clean GaAs(001)-β2(2×4), reaction Sb(CH3)3(g) → Sb(CH3)2* + CH3* (dissociative adsorption) at the two atoms of one dimer (bare As and bare As), the dimer is a top one, 2.55 nm² cell; r2SCAN+rVV10; Sb-As bond length of the newly formed bond in the product 2.65 angstrom; C-As bond length of the newly formed bond in the product 2.01 angstrom